First-principles data

CoCu2Al8 (space group C2/m) was studied in DFT (r2SCAN), where its electric field gradient V_zz at Co equals -5.67 ×10²¹ V/m², its Co-site field-gradient asymmetry parameter equals 0.43, its unsigned quadrupole coupling constant (QCC) of Co equals 57.6 MHz, its highest pure quadrupole resonance frequency of cobalt equals 12.1 MHz, its electric field gradient V_zz at Cu equals -1.00 ×10²¹ V/m² and its Cu-site field-gradient asymmetry parameter equals 0.45.
Ga8Ni4Sr (space group I4/mmm, No. 139) was studied in DFT (r2SCAN), where its electric field gradient V_zz at Sr equals 3.59 ×10²¹ V/m², its Sr-site field-gradient asymmetry parameter equals 0.00, its unsigned quadrupole coupling constant (QCC) of Sr equals 26.5 MHz, its highest pure quadrupole resonance frequency of strontium equals 4.41 MHz, its electric field gradient V_zz at Ni equals -2.69 ×10²¹ V/m² and its Ni-site field-gradient asymmetry parameter equals 0.32.
Within r²SCAN+U, Sr2NiWO6 (space group C2/m) is found to have an electric field gradient V_zz at Sr of -2.35 ×10²¹ V/m², a Sr-site field-gradient asymmetry parameter of 0.53, an unsigned quadrupole coupling constant (QCC) of Sr of 17.4 MHz, a highest pure quadrupole resonance frequency of strontium of 2.83 MHz, an electric field gradient V_zz at Ni of -0.195 ×10²¹ V/m² and a Ni-site field-gradient asymmetry parameter of 0.01.
Within r²SCAN+rVV10, Br2Cl4K2Nb (space group C2/m, No. 12) is found to have an electric field gradient V_zz at K of 0.45 ×10²¹ V/m², a K-site field-gradient asymmetry parameter of 0.43, an unsigned quadrupole coupling constant (QCC) of K of 0.657 MHz, a highest pure quadrupole resonance frequency of potassium of 0.338 MHz, an electric field gradient V_zz at Nb of 11.6 ×10²¹ V/m² and a Nb-site field-gradient asymmetry parameter of 0.52.
Within DFT (r2SCAN), GeLa3Zn2 (space group P-3m1, No. 164) is found to have an electric field gradient V_zz at Zn of 0.90 ×10²¹ V/m², a Zn-site field-gradient asymmetry parameter of 0.00, an unsigned quadrupole coupling constant (QCC) of Zn of 2.67 MHz, a highest pure quadrupole resonance frequency of zinc of 0.800 MHz, an electric field gradient V_zz at Ge of 0.96 ×10²¹ V/m² and a Ge-site field-gradient asymmetry parameter of 0.00.
RhSc4 (space group I4/m, No. 87) was studied in DFT (r2SCAN), where its electric field gradient V_zz at Sc equals 1.81 ×10²¹ V/m², its Sc-site field-gradient asymmetry parameter equals 0.39, its unsigned quadrupole coupling constant (QCC) of Sc equals 9.63 MHz, its highest pure quadrupole resonance frequency of scandium equals 2.03 MHz, its electric field gradient V_zz at Rh equals 2.02 ×10²¹ V/m² and its Rh-site field-gradient asymmetry parameter equals 0.00.
C2CrSc (space group P63/mmc, No. 194) was studied in DFT (r2SCAN), where its electric field gradient V_zz at Sc equals -0.50 ×10²¹ V/m², its Sc-site field-gradient asymmetry parameter equals 0.04, its unsigned quadrupole coupling constant (QCC) of Sc equals 2.65 MHz, its highest pure quadrupole resonance frequency of scandium equals 0.568 MHz, its electric field gradient V_zz at Cr equals -5.58 ×10²¹ V/m² and its Cr-site field-gradient asymmetry parameter equals 0.24.
Within r²SCAN+rVV10, I5Nb (space group P-1, No. 2) is found to have an electric field gradient V_zz at Nb of -5.32 ×10²¹ V/m², a Nb-site field-gradient asymmetry parameter of 0.66, an unsigned quadrupole coupling constant (QCC) of Nb of 41.2 MHz and a highest pure quadrupole resonance frequency of niobium of 6.62 MHz.